Calculated properties

Task: estimate the r²SCAN with HSE06 band edges result for Sn on In's site in ZnInGaO4 (R3m) (remark: further charges may be stable).
Answer: donor level (+/0) below E_c 0.03 eV